According to r2SCAN meta-GGA, an In atom (neighbours O at 2.08, 2.10, 2.12, 2.18 and 2.23 Å; nearest metal Ga at 2.98 Å; 2.53 Å from the defect) at an O vacancy (charge +2; the missing O was bonded to 1 In, 1 Ga and 2 Zn; nearest metals Zn at 1.9 Å, Ga at 2.0 Å, Zn at 2.4 Å, In at 2.5 Å and Ga at 3.2 Å) in InGaZnO$_{4}$ with an amorphous structure (remark: such values missed their lab check, which had only other elements; a learned potential made the glass) has a quadrupole coupling C_Q of ¹¹⁵In of 221 MHz and a field-gradient asymmetry η of 0.63.
At the r2SCAN meta-GGA level, an In atom (neighbours O at 1.99, 2.01, 2.08 and 2.13 Å; nearest metal Ga at 3.14 Å; 2.59 Å from the defect) at interstitial H (charge +1; as a hydroxyl; nearest metals Ga at 2.5 Å, In at 2.6 Å, In at 2.9 Å, In at 3.0 Å and In at 3.1 Å) in amorphous indium gallium oxide with an atomic In:Ga ratio of 3:1 (remark: such values missed their lab check, which had only other elements; a learned potential made the glass) shows a quadrupole coupling C_Q of ¹¹⁵In of -242 MHz and a field-gradient asymmetry η of 0.78.
At the r2SCAN meta-GGA level, an In atom (neighbours O at 2.04, 2.15, 2.25, 2.25 and 2.44 Å; H at 1.77 Å; nearest metal Ga at 3.29 Å; 1.77 Å from the defect) at interstitial H (charge -1; as H on metal; nearest metals In at 1.8 Å, Ga at 2.5 Å, Ga at 2.8 Å, Ga at 2.9 Å and Ga at 3.0 Å) in amorphous indium gallium oxide with an atomic In:Ga ratio of 2:1 (remark: such values missed their lab check, which had only other elements; a learned potential made the glass; usually not the lowest form at this charge; includes a lasting rearrangement of the glass) shows a quadrupole coupling C_Q of ¹¹⁵In of -446 MHz and a field-gradient asymmetry η of 0.61.
At the HSE06 on r²SCAN geometries level, an In atom (bonded to 5 O; 3.91 Å from the defect) at an O vacancy (charge 0; the missing O was bonded to 2 In and 2 Zn; nearest metals Zn at 1.6 Å, Zn at 1.7 Å, In at 2.0 Å, In at 2.3 Å and Ga at 3.3 Å) in amorphous In-Ga-Zn oxide (In:Ga:Zn = 5:1:3) (remark: such values missed their lab check, which had only other elements; a learned potential made the glass; the structure isn't a minimum in HSE06) shows a quadrupole coupling C_Q of ¹¹⁵In of 248 MHz.
According to LAK on r²SCAN geometries, an In atom (bonded to 6 O; 3.70 Å from the defect) at interstitial H (charge +1; as a hydroxyl; nearest metals In at 2.5 Å, In at 2.5 Å, In at 2.6 Å, In at 2.7 Å and In at 3.5 Å) in amorphous indium zinc oxide with an atomic In:Zn ratio of 1:2 (remark: such values missed their lab check, which had only other elements; a learned potential made the glass; includes a lasting rearrangement of the glass) has a quadrupole coupling C_Q of ¹¹⁵In of 174 MHz.
According to r2SCAN meta-GGA, an In atom (bonded to 5 O; 3.14 Å from the defect) at an O vacancy holding one H (charge +1; as H on metal; the missing O was bonded to 2 In, 1 Ga and 1 Zn; nearest metals Ga at 1.8 Å, Zn at 2.3 Å, In at 2.6 Å, In at 2.9 Å and In at 3.1 Å) in amorphous In-Ga-Zn oxide (In:Ga:Zn = 3:1:1) (remark: such values missed their lab check, which had only other elements; a learned potential made the glass) has a quadrupole coupling C_Q of ¹¹⁵In of 327 MHz and a field-gradient asymmetry η of 0.45.
At the r2SCAN meta-GGA level, an In atom (bonded to 6 O; to 5 O without the defect; 2.04 Å from the defect) at an O vacancy with one H 4.3 Å away (charge +1; as H on metal; the missing O was bonded to 1 In and 2 Ga; the metals nearest to the vacant site are Ga at 1.9 Å, In at 2.0 Å, Ga at 2.3 Å, In at 2.9 Å and Ga at 3.5 Å) in amorphous indium gallium oxide with an atomic In:Ga ratio of 1:2 (remark: such values missed their lab check, which had only other elements; a learned potential made the glass) shows a quadrupole coupling C_Q of ¹¹⁵In of -270 MHz and a field-gradient asymmetry η of 0.26.
At the HSE06 on r²SCAN geometries level, an In atom (with a share of the trapped electrons; neighbours O at 2.21, 2.23, 2.27 and 2.42 Å; nearest metal Zn at 2.75 Å; 1.99 Å from the defect) at an O vacancy holding one H (charge -1; as H on metal; the missing O was bonded to 1 In and 3 Zn; nearest metals Zn at 1.3 Å, In at 2.0 Å, Zn at 2.1 Å, Zn at 2.3 Å and Zn at 3.1 Å) in amorphous In-Zn oxide (In:Zn = 1:3) (remark: such values missed their lab check, which had only other elements; a learned potential made the glass; it may ionize in a larger cell; metals trap two of the electrons, and in HSE06 such forms are almost never as stable as charge +1) shows a quadrupole coupling C_Q of ¹¹⁵In of -262 MHz and a field-gradient asymmetry η of 0.81.
At the r2SCAN meta-GGA level, an In atom (bonded to 6 O; 2.63 Å from the defect) at interstitial H (charge +1; as a hydroxyl; nearest metals In at 2.6 Å, In at 2.6 Å, In at 2.6 Å, In at 2.7 Å and In at 2.8 Å) in In$_{2}$O$_{3}$ with an amorphous structure (remark: such values missed their lab check, which had only other elements; a learned potential made the glass) shows a quadrupole coupling C_Q of ¹¹⁵In of -140 MHz and a field-gradient asymmetry η of 0.75.
According to r2SCAN meta-GGA, an In atom (bonded to 5 O at 2.02 to 2.22 Å) in amorphous indium zinc oxide with an atomic In:Zn ratio of 2:1 (quenched, defect-free, sample ID 4) (remark: such values missed their lab check, which had only other elements; a learned potential made the glass) has a quadrupole coupling C_Q of ¹¹⁵In of -214 MHz and a field-gradient asymmetry η of 0.72.
According to HSE06 on r²SCAN geometries, an In atom (neighbours O at 2.07, 2.14, 2.16 and 2.20 Å; H at 1.80 Å; nearest metal Ga at 3.03 Å; 1.8 Å from the defect) at an O vacancy holding two H (charge 0; as two H on metals; the missing O was bonded to 3 In; nearest metals In at 1.9 Å, In at 2.1 Å, In at 2.3 Å, In at 3.1 Å and Ga at 3.4 Å) in amorphous indium gallium zinc oxide with an atomic ratio of In:Ga:Zn = 2:1:1 (remark: such values missed their lab check, which had only other elements; a learned potential made the glass) has a quadrupole coupling C_Q of ¹¹⁵In of -257 MHz and a field-gradient asymmetry η of 0.66.
According to r2SCAN meta-GGA, an In atom (bonded to 6 O at 2.08 to 2.41 Å) in amorphous indium zinc oxide with an atomic In:Zn ratio of 5:1 (quenched, defect-free, sample ID 4) (remark: such values missed their lab check, which had only other elements; a learned potential made the glass; the sign means little, as η is near 1) has a quadrupole coupling C_Q of ¹¹⁵In of 217 MHz and a field-gradient asymmetry η of 0.93.
According to HSE06 on r²SCAN geometries, an In atom (bonded to 5 O at 2.04 to 2.55 Å) in amorphous indium gallium zinc oxide with an atomic ratio of In:Ga:Zn = 10:1:1 (quenched, defect-free, sample ID 7) (remark: such values missed their lab check, which had only other elements; a learned potential made the glass) has a quadrupole coupling C_Q of ¹¹⁵In of 323 MHz.
At the LAK on r²SCAN geometries level, an In atom (bonded to 5 O; 2.71 Å from the defect) at an O vacancy (charge +2; the missing O was bonded to 1 In and 3 Zn; nearest metals Zn at 1.7 Å, Zn at 1.9 Å, Zn at 2.5 Å, In at 2.7 Å and Zn at 3.3 Å) in amorphous indium zinc oxide with an atomic In:Zn ratio of 1:5 (remark: such values missed their lab check, which had only other elements; a learned potential made the glass; includes a lasting rearrangement of the glass) shows a quadrupole coupling C_Q of ¹¹⁵In of -241 MHz.
At the r2SCAN meta-GGA level, an In atom (bonded to 5 O; to 6 O without the defect; 3.85 Å from the defect) at an O vacancy (charge +2; the missing O was bonded to 3 In and 1 Ga; nearest metals In at 2.3 Å, Ga at 2.4 Å, In at 2.6 Å, In at 2.8 Å and In at 3.8 Å) in amorphous In-Ga oxide (In:Ga = 1:1) (remark: such values missed their lab check, which had only other elements; a learned potential made the glass) shows a quadrupole coupling C_Q of ¹¹⁵In of 355 MHz and a field-gradient asymmetry η of 0.56.
At the LAK on r²SCAN geometries level, an In atom (bonded to 6 O; to 5 O without the defect; 3.09 Å from the defect) at an O vacancy (charge +2; the missing O was bonded to 1 Ga and 3 Zn; nearest metals Ga at 1.8 Å, Zn at 2.0 Å, Zn at 2.3 Å, Zn at 2.5 Å and Ga at 2.9 Å) in amorphous indium gallium zinc oxide with an atomic ratio of In:Ga:Zn = 1:1:4 (remark: such values missed their lab check, which had only other elements; a learned potential made the glass) shows a quadrupole coupling C_Q of ¹¹⁵In of 281 MHz.